When Nb4CN3 (No. 6) is calculated with DFT (PBEsol), the average volume per atom is 11.7 Å³/atom.